At the r2SCAN meta-GGA level, SrCaPd4 (space group F-43m) shows an E_form of -0.68 eV per atom.
According to r2SCAN meta-GGA, Li13Mg8Cu15Sb4 (space group P-3m1) has a minimum plasma frequency over polarization directions of 0.29 eV and a principal plasma energy ratio ħω_p,mid/ħω_p,max of 1.
At the r2SCAN meta-GGA level, Nb2BP2O10(PO4) (space group P1, triclinic) shows a net magnetic moment μ of 0.00 Bohr magnetons per atom.
According to r2SCAN meta-GGA, SrAlSiH (space group P3m1, trigonal) has a mean atomic volume of 19.1 Å^3/atom.